{"formula": "Mn3SnGe2", "sg": "P6/mmm, #191", "xc": "HSE03", "electronic DOS in a window of about ±0.2 eV centered on the Fermi energy [states/eV per atom]": 0.453, "spin polarization ratio near the Fermi energy [%]": -18.34, "maximum atom-resolved spin moment [Bohr magnetons]": 3.173}
{"formula": "LaNi2In", "sg": "Amm2", "xc": "r2SCAN", "electronic DOS in a window of about ±0.2 eV centered on the Fermi energy [states/eV per atom]": 0.445, "avg. Fermi velocity v_F [10⁵ m/s]": 3.643, "total energy with respect to the Pmma structure [meV atom⁻¹]": 88.00}
{"formula": "FeSn8", "sg": "P-62m", "xc": "vdW-DF2", "electronic DOS in a window of about ±0.2 eV centered on the Fermi energy [states/eV per atom]": 0.866}
{"formula": "gupeiite (Fe3Si)", "case": "-4.5% uniaxial strain along [111]", "xc": "PBEsol", "electronic DOS in a window of about ±0.2 eV centered on the Fermi energy [states/eV per atom]": 0.980, "avg. Fermi velocity v_F [10⁵ m/s]": 1.771, "spin polarization ratio near the Fermi energy [%]": 29.03, "maximum atom-resolved spin moment [Bohr magnetons]": 2.415, "uniaxial stress σ (positive in tension) [GPa]": -22.37, "experiment": "unstrained Fe3Si (Cu2MnAl type, Fm-3m): ordered moment 2.15 μB (for Fe, Fe II site)"}
{"formula": "V3Pd2Pt", "sg": "P4/mmm", "case": "+2.4% uniaxial strain along [110]", "xc": "HSE06", "electronic DOS in a window of about ±0.2 eV centered on the Fermi energy [states/eV per atom]": 0.540, "E_strain [meV atom⁻¹]": 3.826, "uniaxial stress σ (positive in tension) [GPa]": 3.829}
{"formula": "SrScAg2Ga2", "sg": "P-3m1", "case": "+0.75% uniaxial strain along [0001]", "xc": "PBEsol", "electronic DOS in a window of about ±0.2 eV centered on the Fermi energy [states/eV per atom]": 0.513, "E_strain [meV atom⁻¹]": 0.311, "uniaxial stress σ (positive in tension) [GPa]": 0.637}
{"formula": "ordered PbHgS1.5Te0.5", "sg": "Pmmm, #47", "case": "on the lattice of Cd2Hg2S3Te", "xc": "HSE06", "electronic DOS in a window of about ±0.2 eV centered on the Fermi energy [states/eV per atom]": 0.148}
{"formula": "LaPtPd2Ga2", "sg": "Cmmm, #65", "case": "-2.4% biaxial strain in the (010) plane", "xc": "PBEsol", "electronic DOS in a window of about ±0.2 eV centered on the Fermi energy [states/eV per atom]": 0.477, "E_strain [meV atom⁻¹]": 18.25, "average in-plane stress (tensile positive) [GPa]": -7.028}
{"formula": "TiFe3Al2", "sg": "P4/mmm, #123", "xc": "HSE06", "electronic DOS in a window of about ±0.2 eV centered on the Fermi energy [states/eV per atom]": 0.188, "spin polarization ratio near the Fermi energy [%]": -34.30, "maximum atom-resolved spin moment [Bohr magnetons]": 2.403}
{"formula": "ordered AlZrTe0.5Se0.5", "sg": "P4mm, #99", "xc": "PBEsol", "electronic DOS in a window of about ±0.2 eV centered on the Fermi energy [states/eV per atom]": 0.704}
{"formula": "Pd5Pt4", "sg": "C2/m, #12", "case": "on the lattice of Pd5Au4", "xc": "PBEsol", "electronic DOS in a window of about ±0.2 eV centered on the Fermi energy [states/eV per atom]": 2.052}
{"formula": "TiPt3Al5", "sg": "Imm2, #44", "xc": "PBEsol", "electronic DOS in a window of about ±0.2 eV centered on the Fermi energy [states/eV per atom]": 0.586}
{"formula": "Ti6IrCu", "sg": "I4/mmm, #139", "xc": "PBEsol", "electronic DOS in a window of about ±0.2 eV centered on the Fermi energy [states/eV per atom]": 0.984}
{"formula": "VCu3", "sg": "Pmmn", "xc": "r2SCAN", "electronic DOS in a window of about ±0.2 eV centered on the Fermi energy [states/eV per atom]": 0.496, "G_VRH [GPa]": 69.23, "Young's modulus (Voigt–Reuss–Hill average) [GPa]": 184.1, "total energy with respect to the Fm-3m structure [meV atom⁻¹]": -5.83, "Hill-averaged Poisson ratio": 0.330, "longitudinal wave speed c_L in a polycrystal [km s⁻¹]": 5.684}
{"formula": "Zr4PtCu", "sg": "I422", "xc": "HSE06", "electronic DOS in a window of about ±0.2 eV centered on the Fermi energy [states/eV per atom]": 0.665}
{"formula": "TiMo3", "sg": "Immm, #71", "xc": "r2SCAN+SOC", "electronic DOS in a window of about ±0.2 eV centered on the Fermi energy [states/eV per atom]": 0.685}
{"formula": "Mn2AlGa", "sg": "P4/mmm", "xc": "WC", "electronic DOS in a window of about ±0.2 eV centered on the Fermi energy [states/eV per atom]": 0.533, "avg. Fermi velocity v_F [10⁵ m/s]": 4.805, "spin polarization ratio near the Fermi energy [%]": -31.02, "maximum atom-resolved spin moment [Bohr magnetons]": 2.502}
{"formula": "SmFe2C2", "sg": "I4/mmm", "xc": "PBEsol+SOC", "electronic DOS in a window of about ±0.2 eV centered on the Fermi energy [states/eV per atom]": 1.912, "maximum atom-resolved spin moment [Bohr magnetons]": 5.342, "maximum magnitude of the site-projected orbital moment [Bohr magnetons]": 1.591}
{"formula": "RbHgBr3", "sg": "Pm-3m, #221", "xc": "PBEsol", "electronic DOS in a window of about ±0.2 eV centered on the Fermi energy [states/eV per atom]": 0.176}
{"formula": "SnAu", "sg": "Pm-3m", "xc": "HSE12", "electronic DOS in a window of about ±0.2 eV centered on the Fermi energy [states/eV per atom]": 0.342, "avg. Fermi velocity v_F [10⁵ m/s]": 15.68, "total energy with respect to the P63/mmc structure [meV atom⁻¹]": 191.7}
{"formula": "ordered Mg0.25Zn0.75Co", "sg": "P4/mmm, #123", "xc": "PBEsol", "electronic DOS in a window of about ±0.2 eV centered on the Fermi energy [states/eV per atom]": 1.490, "spin polarization ratio near the Fermi energy [%]": -77.03, "maximum atom-resolved spin moment [Bohr magnetons]": 1.206}
{"formula": "Pt3CuGe6", "sg": "R-3m, #166", "xc": "LDA", "electronic DOS in a window of about ±0.2 eV centered on the Fermi energy [states/eV per atom]": 0.340}
{"formula": "Ir2PtAl3", "sg": "P4/mmm, #123", "case": "on the lattice of Co2PtAl3", "xc": "mBEEF", "electronic DOS in a window of about ±0.2 eV centered on the Fermi energy [states/eV per atom]": 0.190}
{"formula": "VZnGa2", "sg": "I-4m2", "case": "+2.4% uniaxial strain along [001], other dimensions held", "xc": "LDA", "electronic DOS in a window of about ±0.2 eV centered on the Fermi energy [states/eV per atom]": 0.454, "avg. Fermi velocity v_F [10⁵ m/s]": 3.885, "E_strain [meV atom⁻¹]": 5.569, "uniaxial stress σ (positive in tension) [GPa]": 5.560}
{"formula": "Cs2NaZnF6", "sg": "Fm-3m, #225", "case": "+1% biaxial strain in the (111) plane, other dimensions held", "xc": "PBEsol", "remark": "doubtful: the average over energy may be far from the value at the Fermi level itself, and can even change the other way", "electronic DOS in a window of about ±0.2 eV centered on the Fermi energy [states/eV per atom]": 0.962}
{"formula": "Sr2Zn3Al5", "sg": "P-4m2", "case": "+3% biaxial strain in the (110) plane, other dimensions held", "xc": "r2SCAN-L", "remark": "doubtful", "electronic DOS in a window of about ±0.2 eV centered on the Fermi energy [states/eV per atom]": 0.372}
{"formula": "ordered Ta0.5Nb0.5W3", "sg": "Cmmm, #65", "xc": "TM", "remark": "doubtful", "electronic DOS in a window of about ±0.2 eV centered on the Fermi energy [states/eV per atom]": 0.315}
{"formula": "UAl3", "sg": "Pm-3m", "xc": "TM", "remark": "not the ground state", "electronic DOS in a window of about ±0.2 eV centered on the Fermi energy [states/eV per atom]": 1.005, "spin polarization ratio near the Fermi energy [%]": 54.13, "maximum atom-resolved spin moment [Bohr magnetons]": 2.065}
{"formula": "Ni2CuSn", "sg": "Fm-3m", "case": "+1% uniaxial strain along [110]", "xc": "r2SCAN", "electronic DOS in a window of about ±0.2 eV centered on the Fermi energy [states/eV per atom]": 0.524, "avg. Fermi velocity v_F [10⁵ m/s]": 6.395, "E_strain [meV atom⁻¹]": 0.199, "uniaxial stress σ (positive in tension) [GPa]": 0.394}
{"formula": "Co2NiAl5", "sg": "I4mm, #107", "case": "-2.4% uniaxial strain along [100]", "xc": "LDA", "electronic DOS in a window of about ±0.2 eV centered on the Fermi energy [states/eV per atom]": 0.551}
{"formula": "ScHfSb", "sg": "P4/nmm", "xc": "r2SCAN", "electronic DOS in a window of about ±0.2 eV centered on the Fermi energy [states/eV per atom]": 0.773, "G_VRH [GPa]": 39.97, "Young's modulus (Voigt–Reuss–Hill average) [GPa]": 105.0, "C11 [GPa]": 119.0, "C12 [GPa]": 76.25, "C13 [GPa]": 72.56}
{"formula": "CoPd4Zn", "sg": "P4/mmm, #123", "case": "at 3 GPa", "xc": "PBEsol", "electronic DOS in a window of about ±0.2 eV centered on the Fermi energy [states/eV per atom]": 0.760, "spin polarization ratio near the Fermi energy [%]": -53.07, "maximum atom-resolved spin moment [Bohr magnetons]": 2.018, "magnetocrystalline anisotropy energy E_MCA (positive favors an easy axis) [meV atom⁻¹]": -0.062, "magnetocrystalline anisotropy energy density (positive for an easy axis) [MJ/m³]": -0.744, "orbital magnetic moment of the most magnetic element [Bohr magnetons]": 0.101}